Simulation summary

With LAK on r²SCAN geometries, we obtain for an O atom (bonded to 2 In and 1 Ga at 1.86 to 2.12 Å) in a-InGaO (In:Ga = 1:2) (non-defective cell, melt-quench realization 6) (remark: such values missed their lab check; a learned potential made the glass) a NQCC C_Q for ¹⁷O of 5.03 MHz.
Calculations on an antiparallel bilayer of CdCl2 on GaSe with its upper layer shifted 1/6 of the cell's long diagonal from AbbA AcB stacking (site letters ordered from the bottom, upper-case letters for anions, strained to a shared in-plane lattice, AbbA BaC configuration at 1/3) with r²SCAN+rVV10 (remark: not checked against measurements) yield an energy with respect to the AbbA BaC stacking configuration of 39.03 meV per unit cell, a van der Waals gap (distance between facing atomic planes) of 3.541 Å and an electrostatic potential step Δφ across the slab (vacuum above minus below) of 25.8 mV.
Calculations on a CuInP2S6-type monolayer of AgLaP2Se6 (homogeneous switching at fixed cell, TS geometry) with r²SCAN+rVV10 (remark: not checked against measurements) yield an Ag–Se distance, CN(Ag) = 6 of 2.87 Å and a La–Se distance, CN(La) = 6 of 3.03 Å.
Calculations on a Si–W defect pair (Si_Hf–W_Hf) in ordered Hf0.5Zr0.5O2 (Pc) (polar orthorhombic phase, Hf and Zr in alternate (001) planes, charge 0, spin 1, about C1 symmetry, nucleus: Zr with 7 O at 2.11 to 2.30 Å, 3.36 Å from the atom with the most spin) with PBEsol on HSE06 geometries yield a Voronoi spin population of the atom of 0.018 electrons.
With binary-encounter-Bethe (BEB) theory on G0W0 levels//ωB97X-D3(BJ), we obtain for gaseous InH2(OH) (name: dihydrido(hydroxo)indium) (remark: not checked against measurements) a k_iz (Maxwellian, T_e = 2 eV) of 1.5e-16 m³/s, a k_iz (Maxwellian, T_e = 3 eV) of 1.3e-15 m³/s, a k_iz (Maxwellian, T_e = 5 eV) of 9e-15 m³/s and a k_iz (Maxwellian, T_e = 10 eV) of 4.7e-14 m³/s.
With HISS, we obtain for a Sb atom occupying a B lattice site in cubic boron monoarsenide (F-43m) (spin magnetic moments of 0 and 1 μB in charge states +2 and +1, respectively) (remark: this method missed its lab check) a (2+/+) thermodynamic transition level above the valence band edge of 1.35 eV and a (2+/+) thermodynamic transition level below the conduction band edge of 0.80 eV.
Calculations on the solute In on the (111) surface of Co (Fm-3m) (unreconstructed, with the B step (close-packed, with a triangular microfacet), on the vicinal (332) surface with terraces 11.3 Å wide, one In per 7.3 Å of step, relative to In in place of a top-layer Co atom in the terrace's middle) with PBEsol (remark: not checked against measurements) yield a substitutional site energy at a step-edge Co position of -0.34 eV, a site energy of the solute embedded in the lower terrace in place of a top-layer cobalt atom at the step foot of 1.44 eV, a site energy as a step-attached adatom (extra Co atom referenced to the bulk) of -0.13 eV and an energy of the terrace adatom site, with the extra Co atom at its bulk chemical potential of 0.38 eV.
With B3LYP-D4/C-PCM with 12 explicit outer waters, we obtain for aqueous [V(H2PO4)(H2O)5]²⁺ (octahedral, triplet, ligand bound by 1 phosphoryl O, protonated at phosphoryl O ×2; ligand, in any protonation state: phosphate) an average V–O(phosphoryl) bond length of 1.945 Å, an average V–OH₂ bond length of 2.042 Å, a number of hydrogen bonds donated to outer-sphere water molecules of 9 and a number of HOH···solute hydrogen bonds from the outer waters of 3.
Calculations on the etch step (*C)3Si• + HCl(g) → (*C)3SiCl + H(g) (the dangling bond taking Cl from HCl) on 4H-SiC(0001) surface with each topmost Si atom terminated by one H atom (0.98 nm² surface cell) with HSE06-D3(BJ)//r²SCAN+rVV10 with a CCSD(T) cluster correction (remark: not checked against measurements; on the hexagonally stacked one of this polytype's two terraces) yield an adsorption energy E_ads before reaction (negative = exothermic) of -0.13 eV, a relative energy of the separated products (separated reactants = 0) of -0.42 eV, an adsorbed product complex energy with respect to the isolated reactants of -0.43 eV and a desorption energy of the gas-phase product of 0.00 eV.
With PBE0-D3(BJ) on r²SCAN+rVV10 geometries, we obtain for one Ne atom in vitreous Y2Si2O7 (remark: not checked against measurements; a learned potential made the glass) a gas permeation barrier, taken as the maximum insertion energy along the easiest path through the glass with respect to the free gas (median of 5 supercells) of 2.06 eV and a diffusion energy barrier ΔE_diff (top of the easiest pathway through the glass, with the lowest-energy site as zero), median value for 5 cells of 1.95 eV.
Calculations on the dissociation of La(NCO)3⁺ into La(NCO)2 and NCO⁺ in the gas phase with ωB97M-V//ωB97X-D3(BJ) (remark: not checked against measurements) yield a reaction energy for dissociation at 0 K of 7.24 eV.
Calculations on the Mg_Ga–Hf_Ga defect pair at the (21-30) 180° domain wall in wurtzite GaN (IDB*, kink density 1 per 2.5 cells, wall displacement via kink migration, defect charge state q = 0, located at (0.333, 0.667, 0) and (-0.667, -0.333, 0) in the non-polar reference (parent) cell, wall coverage one per 87 Å²) with LDA on r²SCAN+rVV10 geometries (remark: not checked against measurements) yield a trapping energy of the defect at the domain wall, positive if attractive of 0.140 eV and a defect energy offset between the two domains, magnitude of 0.000 eV.
With r²SCAN molecular dynamics, we obtain for the recoil ejection of InF from the surface of amorphous InGaZnO4 after 0.9 per nm² O-to-2 F replacements on the bare surface (kick along the outward normal to the group InF as a whole with ligands that it shared with its neighbours, which has 3 In-O and 1 F-Ga bonds to the surface and whose In lies 1.10 Å below the highest atom, 1.16 nm² cell at 0 K) (remark: not checked against measurements; a learned potential made the glass; the threshold for a recoil of one of its atoms alone could be quite different) a critical recoil energy of 12.8 eV and a recoil threshold energy normalised by the frozen-atom removal energy of 1.76.
With DD-r²SCAN, we obtain for a N–Nb defect pair (N_O–Nb_Hf) in m-hafnium(IV) oxide (most stable configuration of each charge state) (remark: its two charges lie on unlike sites or axes; not checked against measurements) a (0/-) thermodynamic transition level above the valence band edge of 4.74 eV, a pressure coefficient of the (0/-1) charge transition level with respect to the valence band edge of 24 meV/GPa and a pressure coefficient of the energy separation from the (0/-1) level up to the CBM of -16 meV/GPa.
With HSE06 on r²SCAN geometries, we obtain for an O atom (bonded to 3 In and 1 Ga; 3.96 Å from the defect) at an O vacancy with one H 2.5 Å away (charge -1; as H on metal; the missing O was bonded to 3 In and 1 Zn; the metals nearest to the vacant site are In at 1.6 Å, In at 1.8 Å, Zn at 2.7 Å, In at 2.7 Å and In at 3.3 Å) in amorphous indium gallium zinc oxide with an atomic ratio of In:Ga:Zn = 5:1:3 (remark: such values missed their lab check; a learned potential made the glass; metals trap two of the electrons, and in HSE06 such forms are almost never as stable as charge +1) a NQCC C_Q for ¹⁷O of -2.91 MHz.
With r²SCAN+rVV10//rev-vdW-DF2, we obtain for scission of surface-bound Al(CH3)2F into surface-bound Al(CH3)F and CH3 on the Al/Co termination of CoAl(110) (remark: the same calculation in rev-vdW-DF2 missed its lab check; the slab's lower magnetic state isn't used) a barrier height from the adsorbed reactant to the transition state of 0.13 eV and a TS energy vs. gas-phase reactant of -1.24 eV.
Calculations on a Ca–Ca defect pair (Ca_Al–Ca_Al) in 2H-aluminium nitride (charge 0, spin 1, about C1 symmetry, nucleus: Al with 4 N at 1.85 to 1.90 Å, 3.45 Å from the atom with the most spin) with DD-PBE0 on HSE06 geometries (remark: the isotropic part lacks core polarization) yield an a_iso(²⁷Al) of -15.1 MHz and a ²⁷Al dipolar hyperfine coupling b (A_∥ = a_iso + 2b) of 0.36 MHz.
Calculations on a Zn atom (neighbours O at 1.88, 2.03, 2.03 and 2.15 Å; nearest metal Ga at 2.82 Å; 2.36 Å from the defect) at an O vacancy (charge +2; the missing O was bonded to 1 Ga and 2 Zn; nearest metals Ga at 2.2 Å, Zn at 2.4 Å, Zn at 2.6 Å, Ga at 3.2 Å and Ga at 3.5 Å) in amorphous indium gallium zinc oxide with an atomic ratio of In:Ga:Zn = 1:4:1 with LAK ΔSCF on r²SCAN geometries (remark: not checked against measurements; a learned potential made the glass; includes a lasting rearrangement of the glass; without the cell's charged background, about 0.2 eV higher per unit of positive charge) yield a Zn 2p core-level shift (CLS) from the mean Zn binding energy in the pristine film of 1.04 eV.
Calculations on a Ge atom occupying a Ni lattice site in nickel disilicide (Fm-3m) with PBEsol on r²SCAN geometries (remark: not checked against measurements) yield a Ge impurity formation energy, referenced to bulk Ge and bulk Ni of 3.86 eV.
With r²SCAN+rVV10//rev-vdW-DF2, we obtain for the reaction CH3CH2I* → CH2CH2I* + H* on Rh(111) precovered with 1.3 hfac per nm² (1.57 nm² cell, hfac: hexafluoroacetylacetonate) (remark: the same calculation in rev-vdW-DF2 missed its lab check on clean surfaces' barriers; any barrier to entering the layer is left out; the slab's lower magnetic state isn't used; further bonds break past the saddle) a TS energy vs. gas-phase reactant of -1.07 eV.
Calculations on gaseous GeH3(NH2) (name: aminogermane) with G0W0@ωB97X-D3(BJ)//ωB97X-D3(BJ) yield a binding energy of the occupied level numbered 1 from the HOMO, degenerate sets counted once of 10.0 eV, a binding energy of the occupied level numbered 2 from the HOMO, degenerate sets counted once of 12.4 eV, a binding energy of the occupied level numbered 3 from the HOMO, degenerate sets counted once of 12.5 eV, a binding energy of the occupied level numbered 4 from the HOMO, degenerate sets counted once of 13.6 eV, a binding energy of the occupied level numbered 5 from the HOMO, degenerate sets counted once of 16.6 eV and a binding energy of the occupied level numbered 6 from the HOMO, degenerate sets counted once of 18.7 eV.
Calculations on the intermediate in the aqueous oxidation of the Si-Si bond of SiH(OSiH3)2-SiH3 (a cluster model of silicon's native oxide) by H2O2 with F⁻ (3 further explicit waters, etchant at 1 mol/L, its parts already together, multistep oxidation; at this point: adduct) with B3LYP-D4/C-PCM yield a length of the Si–Si bond to the leaving group of 2.359 Å.
With a mean-field microkinetic model on RPBE//rev-vdW-DF2 (worse than guessing on published processes), we obtain for the Co(acac)3/Si2Cl6/H2 thermal ALD process for CoSi2 on CoSi2(110) with mixed Co/Si termination (doses: 10 Pa for 2 s then 100 Pa for 10 s then 100 Pa for 10 s, with 5 s purges, acac: acetylacetonate) (remark: this model missed its lab check; the model has no sink for the precursor's carbon, so any that stays limits growth; some by-products' volatility is assumed; saturation is unsure, as dense layers rebuild the surface; no growth of CoSi2; that may be false, as this functional puts deposition too far uphill) a net growth per cycle of cobalt at a deposition temperature of 100 °C of 0.00 atoms/nm², a net growth per cycle of silicon at a deposition temperature of 100 °C of 0.00 atoms/nm², a net growth per cycle of cobalt at a deposition temperature of 200 °C of 0.00 atoms/nm², a net growth per cycle of silicon at a deposition temperature of 200 °C of 0.00 atoms/nm², a net growth per cycle of cobalt at a deposition temperature of 300 °C of 0.00 atoms/nm² and a net growth per cycle of silicon at a deposition temperature of 300 °C of 0.00 atoms/nm².
With r²SCAN+rVV10, we obtain for the band of the rock of CH3 bonded to C (mixed with the twist of CH2 bonded to C and Ir; the lower in wavenumber of 2 such; 2 modes per cell) at the reacting site before the step Et* + H* → C2H6 (earlier: C2H6 dissociates at a bond to H) on pristine Ir(111) slab (cell area 1.0 nm²) (remark: not checked against measurements) an IR intensity per cell with the field normal to the surface of 3.5 km/mol.
Calculations on the gas-phase dissociative electron attachment e⁻ + GeMe3(NiPr2) → GeMe3⁻ + NiPr2 with PBE0-D3(BJ)//ωB97X-D3(BJ) (remark: not checked against measurements) yield a thermochemical threshold E_th(0 K) of 1.86 eV.
Calculations on an O atom (neighbours Ga at 1.88 Å (which has 4 O), In at 2.27 Å (5 O), In at 2.28 Å (6 O), In at 2.30 Å (6 O)) in a-InGaO (In:Ga = 2:1) (melt-quench model no. 5, without defects, 1 eV smearing, energy calibration from the experimental ZnO peak position) with r²SCAN with half a core hole (remark: not checked against measurements; a learned potential made the glass) yield an O K-edge absorption intensity at the top of peak 1 of 2 (as a cross section) of 1.10 Mb and a cross section at the 2nd of 2 maxima in the O K-edge NEXAFS of 1.25 Mb.
Calculations on a Ga atom (bonded to 4 O; 2.81 Å from the defect) at an O vacancy (charge 0; the missing O was bonded to 2 Ga and 1 Zn; nearest metals Ga at 1.4 Å, Ga at 1.6 Å, Zn at 2.3 Å, Ga at 2.8 Å and Ga at 3.2 Å) in amorphous Ga-Zn oxide (Ga:Zn = 5:1) with r2SCAN (remark: such values missed their lab check; a learned potential made the glass) yield a ⁷¹Ga C_Q of 23.9 MHz and a quadrupolar asymmetry of 0.82.
With HSE06-D3(BJ)//r²SCAN+rVV10, we obtain for the etch step (*Ge)SiCl3 + *Si-Cl → *Ge-*Si + SiCl4(g), where the two that stay were already bonded before the step (SiCl4 leaving, with a neighbour's Cl; once the site has reacted with 2 Cl2; Ge in place of two of the site's Si neighbours) on Si(100)-(2×1), with one Cl on each dimer atom (1.18 nm² cell) (remark: r2SCAN+rVV10 missed its lab check on desorption; includes the strain of a crowded layer) an energy change of reaction through to fully separated products of -0.55 eV.
Calculations on the elementary step Al(C2H5)3* → Al(C2H5)2* + C2H5* on θ-CuAl2(001) (Al termination) precovered with 2.2 hexafluoroacetylacetonate (hfac) per nm² (1.83 nm² cell, hfac: hexafluoroacetylacetonate) with harmonic transition-state theory on optB88-vdW//rev-vdW-DF2 (remark: the same calculation in rev-vdW-DF2 missed its lab check on clean surfaces' barriers; the barrier may be too high, as the path starts above the reactants' lowest state; the surface itself rearranges; counts from the reactant's rearranged layer; the top may be too high, as its layer is in a higher form than the reactant's; the search may have missed a lower arrangement of the layer; any barrier to entering the layer is left out; only an estimate, as no saddle converged; may be too fast, as any rise to the separated fragments isn't counted) yield a log10 of the probability of reaction per impinging gas molecule at 300 °C, provided the layer does not block it of -2.7.
Calculations on La-for-Ti substitution in amorphous Ru50Ti50 (avg. over sites) with RPBE on r²SCAN geometries (remark: not checked against measurements; a learned potential made the glass; only 1 site gave a value) yield an E_f of the substitutional defect relative to bulk La and bulk Ti of 2.08 eV.
Calculations on Pt(CH3)2(cod) adsorbed on Pt(111) (cod: 1,5-cyclooctadiene) with rev-vdW-DF2 yield an adsorption-induced change in zero-point energy of -0.03 eV, a net atoms-in-molecules (AIM) charge of the adsorbate of 0.49 e, a Δφ on adsorption at 1.69 nm² per adsorbate of -1.31 eV and an ω_max of the adsorbate (harmonic) of 3051 cm-1.
Calculations on ZrO2, tetragonal, S.G. P42/nmc, cation sites 6.25% Ge and 6.25% Ti (fully relaxed Zr28Ge2Ti2O64 supercell, one special quasi-random structure) with r²SCAN+rVV10 yield a V per cation of 33.37 Å^3.